{"compound": "Fe4Zn9Zr11", "space_group": "Cmmm", "method": "DFT (r2SCAN)", "avg. Bader vol. (Zr) [Å^3]": 16.1, "avg. Bader vol. (Fe) [Å^3]": 17.7, "avg. Bader vol. (Zn) [Å^3]": 19.5}
{"compound": "holmium oxychloride", "space_group": "P4/nmm", "method": "DFT (r2SCAN)", "avg. Bader vol. (Ho) [Å^3]": 13.6, "avg. Bader vol. (O) [Å^3]": 11.6, "avg. Bader vol. (Cl) [Å^3]": 24.3}
{"compound": "Y3Ag3In8", "space_group": "Immm", "method": "DFT (r2SCAN)", "avg. Bader vol. (Y) [Å^3]": 18.4, "avg. Bader vol. (Ag) [Å^3]": 20.8, "avg. Bader vol. (In) [Å^3]": 26.3}
{"compound": "Li2OSbSc", "space_group": "P4/mmm", "method": "DFT (r2SCAN)", "avg. Bader vol. (Li) [Å^3]": 3.4, "avg. Bader vol. (Sc) [Å^3]": 10.7, "avg. Bader vol. (Sb) [Å^3]": 41.4, "avg. Bader vol. (O) [Å^3]": 15.8}
{"compound": "NbRu3Y2", "space_group": "Cmmm", "method": "DFT (r2SCAN)", "avg. Bader vol. (Y) [Å^3]": 13.9, "avg. Bader vol. (Nb) [Å^3]": 14.1, "avg. Bader vol. (Ru) [Å^3]": 22.5}
{"compound": "O6RuY2", "space_group": "P21/c", "method": "DFT (r2SCAN)", "avg. Bader vol. (Y) [Å^3]": 12.3, "avg. Bader vol. (Ru) [Å^3]": 9.0, "avg. Bader vol. (O) [Å^3]": 13.6}
{"compound": "CuO6PdRh2", "space_group": "Cmmm", "method": "r²SCAN+U", "avg. Bader vol. (Cu) [Å^3]": 10.3, "avg. Bader vol. (Pd) [Å^3]": 14.4, "avg. Bader vol. (Rh) [Å^3]": 11.3, "avg. Bader vol. (O) [Å^3]": 10.4}
{"compound": "BaSe3SrZn", "space_group": "Pnma", "method": "r²SCAN+rVV10", "avg. Bader vol. (Ba) [Å^3]": 27.3, "avg. Bader vol. (Sr) [Å^3]": 19.5, "avg. Bader vol. (Zn) [Å^3]": 14.3, "avg. Bader vol. (Se) [Å^3]": 35.4}
{"compound": "C16H11Cl2NOS", "space_group": "P-1", "method": "r²SCAN+rVV10", "avg. Bader vol. (C) [Å^3]": 10.1, "avg. Bader vol. (H) [Å^3]": 6.0, "avg. Bader vol. (O) [Å^3]": 17.8, "avg. Bader vol. (N) [Å^3]": 13.7, "avg. Bader vol. (S) [Å^3]": 25.7, "avg. Bader vol. (Cl) [Å^3]": 29.7}
{"compound": "CoZn5", "space_group": "Cmmm", "method": "DFT (r2SCAN)", "avg. Bader vol. (Co) [Å^3]": 13.1, "avg. Bader vol. (Zn) [Å^3]": 13.1}
{"compound": "C12H14Cl2N2OSZn", "space_group": "P-1", "method": "r²SCAN+rVV10", "avg. Bader vol. (Cl) [Å^3]": 33.4}
{"compound": "CaNa2NpSe4", "space_group": "P2/m", "method": "r²SCAN+rVV10", "avg. Bader vol. (Na) [Å^3]": 9.6, "avg. Bader vol. (Ca) [Å^3]": 13.6, "avg. Bader vol. (Np) [Å^3]": 20.3, "avg. Bader vol. (Se) [Å^3]": 38.1}
{"compound": "LaMg7", "space_group": "P-6m2", "method": "DFT (r2SCAN)", "avg. Bader vol. (La) [Å^3]": 36.3, "avg. Bader vol. (Mg) [Å^3]": 24.0}
{"compound": "Ir3MnP4Y2", "space_group": "P-4m2", "method": "DFT (r2SCAN)", "avg. Bader vol. (Y) [Å^3]": 14.5, "avg. Bader vol. (Mn) [Å^3]": 11.9, "avg. Bader vol. (Ir) [Å^3]": 19.7, "avg. Bader vol. (P) [Å^3]": 15.6}
{"compound": "Ba2CuGa6Ir", "space_group": "R-3m", "method": "DFT (r2SCAN)", "avg. Bader vol. (Ba) [Å^3]": 27.7, "avg. Bader vol. (Ir) [Å^3]": 25.1, "avg. Bader vol. (Cu) [Å^3]": 18.8, "avg. Bader vol. (Ga) [Å^3]": 20.2}
{"compound": "AuBiF8", "space_group": "P21/m", "method": "r²SCAN+rVV10", "avg. Bader vol. (Bi) [Å^3]": 15.8, "avg. Bader vol. (Au) [Å^3]": 11.4, "avg. Bader vol. (F) [Å^3]": 14.0}
{"compound": "Ir5Mg2Si3", "space_group": "Cmc21", "method": "DFT (r2SCAN)", "avg. Bader vol. (Mg) [Å^3]": 5.1, "avg. Bader vol. (Ir) [Å^3]": 21.2, "avg. Bader vol. (Si) [Å^3]": 9.3}
{"compound": "BiIn4S8Sn", "space_group": "R3m", "method": "r²SCAN+rVV10", "avg. Bader vol. (Bi) [Å^3]": 23.3, "avg. Bader vol. (In) [Å^3]": 18.0, "avg. Bader vol. (Sn) [Å^3]": 28.4, "avg. Bader vol. (S) [Å^3]": 29.1}
{"compound": "Al2Fe3W2", "space_group": "R3m", "method": "DFT (r2SCAN)", "avg. Bader vol. (W) [Å^3]": 17.2, "avg. Bader vol. (Fe) [Å^3]": 15.9, "avg. Bader vol. (Al) [Å^3]": 5.4}
{"compound": "Sn2Y3Zn4", "space_group": "C2/m", "method": "DFT (r2SCAN)", "avg. Bader vol. (Y) [Å^3]": 16.9, "avg. Bader vol. (Zn) [Å^3]": 20.4, "avg. Bader vol. (Sn) [Å^3]": 32.8}
{"compound": "C12H17N3O7", "space_group": "P-1", "method": "r²SCAN+rVV10", "avg. Bader vol. (C) [Å^3]": 8.5, "avg. Bader vol. (H) [Å^3]": 4.2, "avg. Bader vol. (O) [Å^3]": 17.8, "avg. Bader vol. (N) [Å^3]": 12.4}
{"compound": "Al2CoLa3O9", "space_group": "P-3m1", "method": "r²SCAN+U", "avg. Bader vol. (La) [Å^3]": 16.6, "avg. Bader vol. (Co) [Å^3]": 6.8, "avg. Bader vol. (Al) [Å^3]": 3.0, "avg. Bader vol. (O) [Å^3]": 11.1}
{"compound": "MgRh4CuGa2", "space_group": "P4/mmm", "method": "DFT (r2SCAN)", "avg. Bader vol. (Mg) [Å^3]": 4.8, "avg. Bader vol. (Rh) [Å^3]": 17.4, "avg. Bader vol. (Cu) [Å^3]": 10.4, "avg. Bader vol. (Ga) [Å^3]": 11.5}
{"compound": "Br2Gd2Si", "space_group": "P-3m1", "method": "r²SCAN+rVV10", "avg. Bader vol. (Gd) [Å^3]": 18.5, "avg. Bader vol. (Si) [Å^3]": 33.2, "avg. Bader vol. (Br) [Å^3]": 37.9}
{"compound": "MgMn2Au9", "space_group": "P4/mmm", "method": "DFT (r2SCAN)", "avg. Bader vol. (Mg) [Å^3]": 5.6, "avg. Bader vol. (Mn) [Å^3]": 11.3, "avg. Bader vol. (Au) [Å^3]": 19.8}
{"compound": "BaCoMoP2", "space_group": "I-4m2", "method": "DFT (r2SCAN)", "avg. Bader vol. (Ba) [Å^3]": 25.8, "avg. Bader vol. (Mo) [Å^3]": 15.6, "avg. Bader vol. (Co) [Å^3]": 12.9, "avg. Bader vol. (P) [Å^3]": 22.5}
{"compound": "La3NiSi3", "space_group": "C2/m", "method": "DFT (r2SCAN)", "avg. Bader vol. (La) [Å^3]": 24.4, "avg. Bader vol. (Ni) [Å^3]": 16.8, "avg. Bader vol. (Si) [Å^3]": 23.9}
{"compound": "Ga2InIr", "space_group": "Cmcm", "method": "DFT (r2SCAN)", "avg. Bader vol. (Ir) [Å^3]": 21.8, "avg. Bader vol. (In) [Å^3]": 18.0, "avg. Bader vol. (Ga) [Å^3]": 15.2}
{"compound": "C13H15NO5", "space_group": "P-1", "method": "r²SCAN+rVV10", "avg. Bader vol. (C) [Å^3]": 9.2, "avg. Bader vol. (H) [Å^3]": 5.5, "avg. Bader vol. (O) [Å^3]": 16.0, "avg. Bader vol. (N) [Å^3]": 10.8}
{"compound": "Ga9Ir2Sc3", "space_group": "Immm", "method": "DFT (r2SCAN)", "avg. Bader vol. (Sc) [Å^3]": 11.8, "avg. Bader vol. (Ir) [Å^3]": 21.8, "avg. Bader vol. (Ga) [Å^3]": 16.8}
{"compound": "Cu2GdInO4", "space_group": "P-3m1", "method": "DFT (r2SCAN)", "avg. Bader vol. (Gd) [Å^3]": 14.3, "avg. Bader vol. (Cu) [Å^3]": 18.7, "avg. Bader vol. (In) [Å^3]": 12.8, "avg. Bader vol. (O) [Å^3]": 13.7}
{"compound": "C2H5N3S2", "space_group": "P21", "method": "r²SCAN+rVV10", "avg. Bader vol. (C) [Å^3]": 6.8, "avg. Bader vol. (H) [Å^3]": 3.0, "avg. Bader vol. (N) [Å^3]": 14.4, "avg. Bader vol. (S) [Å^3]": 28.9}